| Compound | Space group | System | Functional | Remark | Surface energy [J m-2] |
|---|---|---|---|---|---|
| double perovskite Ba2NiMoO6 | Fm-3m | (111) surface | r²SCAN+U | may be polar | 1.6 |
| orthorhombic ThAs2 | Pnma | (102) surface plane | r²SCAN | - | 0.9 |